Computed values

[r²SCAN+rVV10] La₂Y₂O (P4/mmm, no. 123): mean Bader basin volume V_Bader of La = 31.2 Å³, mean Bader basin volume V_Bader of Y = 28.3 Å³, mean Bader basin volume V_Bader of O = 13.4 Å³
[r2SCAN] Zr₃Co₈Zn (R3m, no. 160): mean Bader basin volume V_Bader of Zr = 13.4 Å³, mean Bader basin volume V_Bader of Co = 13.4 Å³, mean Bader basin volume V_Bader of Zn = 13.7 Å³
[r2SCAN] ScNi₄Si₂ (P4₂/mnm, no. 136): mean Bader basin volume V_Bader of Sc = 10.4 Å³, mean Bader basin volume V_Bader of Ni = 12.5 Å³, mean Bader basin volume V_Bader of Si = 13.4 Å³
[r2SCAN] La2MnAgN (P4/mmm): mean Bader basin volume V_Bader of La = 23.0 Å³, mean Bader basin volume V_Bader of Mn = 18.6 Å³, mean Bader basin volume V_Bader of Ag = 29.8 Å³, mean Bader basin volume V_Bader of N = 13.5 Å³
[r2SCAN] CaLa₂Cu (P4/mmm, no. 123): mean Bader basin volume V_Bader of Ca = 23.4 Å³, mean Bader basin volume V_Bader of La = 39.9 Å³, mean Bader basin volume V_Bader of Cu = 29.1 Å³
[r2SCAN] Bi₃HfNbO₉ (P2₁, no. 4): mean Bader basin volume V_Bader of Bi = 18.6 Å³, mean Bader basin volume V_Bader of Hf = 10.3 Å³, mean Bader basin volume V_Bader of Nb = 9.3 Å³, mean Bader basin volume V_Bader of O = 13.7 Å³
[r2SCAN] Ba₂CuF₆ (I4/mmm, no. 139): mean Bader basin volume V_Bader of Ba = 23.0 Å³, mean Bader basin volume V_Bader of Cu = 8.4 Å³, mean Bader basin volume V_Bader of F = 13.3 Å³
[r2SCAN] Sr₃Ta₂O₂N₄ (I4/mmm, no. 139): mean Bader basin volume V_Bader of Sr = 16.8 Å³, mean Bader basin volume V_Bader of Ta = 11.4 Å³, mean Bader basin volume V_Bader of O = 17.1 Å³, mean Bader basin volume V_Bader of N = 15.0 Å³
[r2SCAN] SrIrGa (C2/m, no. 12): mean Bader basin volume V_Bader of Sr = 19.3 Å³, mean Bader basin volume V_Bader of Ir = 28.0 Å³, mean Bader basin volume V_Bader of Ga = 21.1 Å³
[r²SCAN+rVV10] K₂AuTaSe₄ (Fddd, no. 70): mean Bader basin volume V_Bader of K = 22.5 Å³, mean Bader basin volume V_Bader of Au = 26.6 Å³, mean Bader basin volume V_Bader of Ta = 15.3 Å³, mean Bader basin volume V_Bader of Se = 37.0 Å³
[r²SCAN+rVV10] Fr₂Pd₃Po₄ (Fmmm, no. 69): mean Bader basin volume V_Bader of Fr = 42.3 Å³, mean Bader basin volume V_Bader of Pd = 23.7 Å³, mean Bader basin volume V_Bader of Po = 40.2 Å³
[r²SCAN+U] Mn2FeAlO6 (P1): mean Bader basin volume V_Bader of Mn = 7.8 Å³, mean Bader basin volume V_Bader of Fe = 7.8 Å³, mean Bader basin volume V_Bader of Al = 3.3 Å³, mean Bader basin volume V_Bader of O = 11.9 Å³
[r2SCAN] ScTiFeSi2 (C2/m): mean Bader basin volume V_Bader of Sc = 10.4 Å³, mean Bader basin volume V_Bader of Ti = 12.0 Å³, mean Bader basin volume V_Bader of Fe = 14.6 Å³, mean Bader basin volume V_Bader of Si = 19.3 Å³
[r2SCAN] Pt₂Ag₄Au₃ (C2/m, no. 12): mean Bader basin volume V_Bader of Pt = 17.8 Å³, mean Bader basin volume V_Bader of Ag = 15.3 Å³, mean Bader basin volume V_Bader of Au = 18.0 Å³
[r²SCAN+rVV10] C6H12N2O4 (P21): mean Bader basin volume V_Bader of C = 6.6 Å³, mean Bader basin volume V_Bader of H = 4.7 Å³, mean Bader basin volume V_Bader of O = 17.3 Å³, mean Bader basin volume V_Bader of N = 12.7 Å³
[r²SCAN+rVV10] C₁₀H₆ClNO (P2₁/c, no. 14): mean Bader basin volume V_Bader of C = 9.6 Å³, mean Bader basin volume V_Bader of H = 6.1 Å³, mean Bader basin volume V_Bader of O = 17.1 Å³, mean Bader basin volume V_Bader of N = 15.1 Å³, mean Bader basin volume V_Bader of Cl = 27.4 Å³
[r2SCAN] InNbF₆ (R3̄, no. 148): mean Bader basin volume V_Bader of In = 31.2 Å³, mean Bader basin volume V_Bader of Nb = 8.5 Å³, mean Bader basin volume V_Bader of F = 17.2 Å³
[r2SCAN] CaNb₂O₃(PO₄)₂ (C2/c, no. 15): mean Bader basin volume V_Bader of Ca = 11.7 Å³, mean Bader basin volume V_Bader of Nb = 9.0 Å³, mean Bader basin volume V_Bader of P = 2.8 Å³, mean Bader basin volume V_Bader of O = 15.6 Å³
[r2SCAN] K₃Hg₂SbO₆ (C2/m, no. 12): mean Bader basin volume V_Bader of K = 18.3 Å³, mean Bader basin volume V_Bader of Hg = 20.6 Å³, mean Bader basin volume V_Bader of Sb = 9.6 Å³, mean Bader basin volume V_Bader of O = 14.2 Å³
[r2SCAN] Sc₃RhN (Cmcm, no. 63): mean Bader basin volume V_Bader of Sc = 11.7 Å³, mean Bader basin volume V_Bader of Rh = 30.8 Å³, mean Bader basin volume V_Bader of N = 14.6 Å³
[r2SCAN] Sc3Co2Cu (P4/mmm): mean Bader basin volume V_Bader of Sc = 11.1 Å³, mean Bader basin volume V_Bader of Co = 21.0 Å³, mean Bader basin volume V_Bader of Cu = 21.4 Å³
[r2SCAN] V₈Fe (I4/mmm, no. 139): mean Bader basin volume V_Bader of V = 12.6 Å³, mean Bader basin volume V_Bader of Fe = 15.3 Å³
[r2SCAN] ScPd₅Pt₆ (Immm, no. 71): mean Bader basin volume V_Bader of Sc = 9.0 Å³, mean Bader basin volume V_Bader of Pd = 14.4 Å³, mean Bader basin volume V_Bader of Pt = 17.1 Å³
[r²SCAN+U] Mn₃Fe₂V(PO₄)₆ (P1, no. 1): mean Bader basin volume V_Bader of Mn = 7.4 Å³, mean Bader basin volume V_Bader of Fe = 11.2 Å³, mean Bader basin volume V_Bader of V = 6.7 Å³, mean Bader basin volume V_Bader of P = 2.8 Å³, mean Bader basin volume V_Bader of O = 14.9 Å³
[r2SCAN] Ca2Ni2Rh (Immm): mean Bader basin volume V_Bader of Ca = 13.8 Å³, mean Bader basin volume V_Bader of Ni = 18.9 Å³, mean Bader basin volume V_Bader of Rh = 26.2 Å³
[r2SCAN] NiIr2Pt (Pmm2): mean Bader basin volume V_Bader of Ni = 9.9 Å³, mean Bader basin volume V_Bader of Ir = 14.6 Å³, mean Bader basin volume V_Bader of Pt = 15.5 Å³
[r2SCAN] ZrWAl (Imma, no. 74): mean Bader basin volume V_Bader of Zr = 15.4 Å³, mean Bader basin volume V_Bader of W = 27.8 Å³, mean Bader basin volume V_Bader of Al = 10.6 Å³
[r2SCAN] ZrMn₅Al (Pnma, no. 62): mean Bader basin volume V_Bader of Zr = 15.6 Å³, mean Bader basin volume V_Bader of Mn = 15.3 Å³, mean Bader basin volume V_Bader of Al = 12.9 Å³
[r2SCAN] KSr₂TaO₅ (Immm, no. 71): mean Bader basin volume V_Bader of K = 19.9 Å³, mean Bader basin volume V_Bader of Sr = 17.3 Å³, mean Bader basin volume V_Bader of Ta = 8.9 Å³, mean Bader basin volume V_Bader of O = 15.8 Å³
[r²SCAN+rVV10] Cs₂KHgCl₅ (Cmc2₁, no. 36): mean Bader basin volume V_Bader of Cs = 37.6 Å³, mean Bader basin volume V_Bader of K = 21.4 Å³, mean Bader basin volume V_Bader of Hg = 23.0 Å³, mean Bader basin volume V_Bader of Cl = 34.8 Å³
[r2SCAN] CsPaH₂F₈ (P3̄, no. 147): mean Bader basin volume V_Bader of Cs = 35.6 Å³, mean Bader basin volume V_Bader of Pa = 15.7 Å³, mean Bader basin volume V_Bader of H = 1.1 Å³, mean Bader basin volume V_Bader of F = 17.0 Å³
[r²SCAN+rVV10] K₂PtCl₄ (P4/mmm, no. 123): mean Bader basin volume V_Bader of K = 20.2 Å³, mean Bader basin volume V_Bader of Pt = 23.6 Å³, mean Bader basin volume V_Bader of Cl = 29.9 Å³